Calculations on a C atom (bonded to 3 C) of intact adsorbed Sc(MeCp)3 on hydroxylated α-cristobalite SiO2(101) (single silanols, 4.9 OH/nm²) (adsorption density 0.61 nm⁻²) with r²SCAN+rVV10 (remark: partly dissociated, with a bond stretched by over 18%) yield a shortest bond length C-C of 1.40 Å, a longest bond length C-C of 1.50 Å and a height above the adsorbate-free surface's top heavy atom of 2.5 Å.
With r²SCAN+rVV10, we obtain for a C atom (bonded to 3 C, and to Ru of the surface) of intact adsorbed (2,4-dimethylpentadienyl)(ethylcyclopentadienyl)ruthenium on bare RuAl(110) (coverage 1.00 per nm²) (remark: partly dissociated, with a bond stretched by over 18%) a shortest bond length C-C of 1.43 Å, a longest bond length C-C of 1.50 Å, a bond length C-Ru (to the surface) of 2.14 Å and a height above the adsorbate-free surface's top heavy atom of 2.4 Å.
With r²SCAN+rVV10, we obtain for a C atom (bonded to 3 C and O) of intact adsorbed tBuOH on NiSi(010) (clean surface, Pnma indexing, b = shortest axis) (adsorption density 0.89 nm⁻²) (remark: the thin slab distorts; the surface is metastable, as it has a lower form) a shortest bond length C-C of 1.51 Å, a longest bond length C-C of 1.52 Å, a bond length C-O of 1.52 Å and a height above the adsorbate-free surface's top heavy atom of 3.0 Å.